| Formula | Symmetry | Functional | Volumetric mass density [g/cc] | Energy above the convex hull of competing phases [meV per atom] | E_coh per atom [eV per atom] | Electronic DOS g(EF) [per eV per atom] |
|---|---|---|---|---|---|---|
| ZrOsGe | P-62m, no. 189 | r²SCAN | 11.79 | 21 | 6.58 | 0.44 |